Simulation summary

We ran r2SCAN on In at the Σ5 (001) twist grain boundary in fcc Cu (substituting on the most compressed Cu site, one solute atom per 0.64 nm²) (remark: this method missed its lab check) and found that its segregation energy from a substitutional site in bulk Cu (negative if bound) is -0.67 eV.